[PET-OMat-S+D3(BJ) (machine-learned potential)] Al2Ga3As5 in Imm2: E_f = -0.3 eV/atom
[PBEsol] Be₂CdMgTe₄ in P3m1 (remark: doubtful): effective mass of electrons = 0.18 m₀
[HSE06] AlInAuCuTe₄ in I4̄: lattice parameter along the a axis = 6.219 Å, unit cell dimension c = 12.51 Å, theoretical density = 6.264 g/cm³, mean distance to the closest neighbouring atom = 2.649 Å, minimum distance from Au to its nearest neighbors = 2.738 Å, longest Au–neighbour distance in the first coordination sphere = 2.738 Å
[MACE-MPA-0 (machine-learned potential)] SnAgZr in I4/mmm: V/N = 22 Å3/atom
[rVV10] NbSn2Se2Te4 in P3m1: theoretical band-gap energy = 0.0 eV
[r²SCAN] HfSeI₂ in R3m (remark: doubtful): effective mass of electrons = 2.01 m₀
[SevenNet-0 (machine-learned potential)] RuScSr₂O₆ in P1̄: V/N = 13 Å3/atom
[PBEsol] Al₃Rh₂Ni in P3̄m1: DOS within ~0.2 eV of E_F = 0.610 states/eV per atom
[vdW-DF2] CuIn₂Co₂ in R3m: DOS within ~0.2 eV of E_F = 1.027 states/eV per atom, near-E_F spin polarization = -54.43 %, maximum local spin moment = 1.123 μ_B
[PET-OMat-S+D3(BJ) (machine-learned potential)] In₂Sc₂Y₃N₇ in I4/mmm: V/N = 13 Å3/atom
[PET-OMAD-S+D3(BJ) (machine-learned potential)] PbSnBeMgP₄ in Ama2: V/N = 22 Å3/atom
[r²SCAN] La₂SrTe₂F₄ in I4/mmm: V/N = 21 Å3/atom